Simulation summary

LuAlH$_6$ (No. 166), under 2 GPa
functional: DD-r2SCANH
theoretical smallest direct gap: 4.071 eV